Ag4Zn8Al (Pmm2) / r²SCAN / Ag 4d partial density of states at the Fermi level per eV per Ag atom 0.037 / Zn 3d partial density of states at the Fermi level per eV per Zn atom 0.005 / Al 3p partial density of states at the Fermi level per eV per Al atom 0.33
Y6CP2Te3 (C2/m) / r²SCAN / Y 4d partial density of states at the Fermi level per eV per Y atom 0.56 / C 2p partial density of states at the Fermi level per eV per C atom 0.068 / P 3p partial density of states at the Fermi level per eV per P atom 0.054 / Te 5s partial density of states at the Fermi level per eV per Te atom 0.004 / Te 5p partial density of states at the Fermi level per eV per Te atom 0.076